First-principles data

aluminum (111)/molybdenum diselenide (0001)
functional: r2SCAN+rVV10
closest atomic contact across the interface: 3.14 Å
interfacial dipole: -0.353 eV